formula & symmetry & case & method & result \\
\hline
MgSbF$_5$ & P2$_1$/c & - & DFT-r2SCAN & average volume per atom 13.7 A^3/atom \\
2H-tantalum disulfide & - & wavelength: 500, thickness: 10 & r2SCAN, for the best-conducting or the mean polarisation & energy ħω_pl of the lowest plasma resonance (highest-conductivity or mean polarisation) 1.12 eV \\
CaBe2As2 & P-3m1 & - & DFT-r2SCAN & average volume per atom 17.6 A^3/atom \\
LiCa$_3$Ni & Pnma & - & DFT-r2SCAN & bulk modulus 21 GPa \\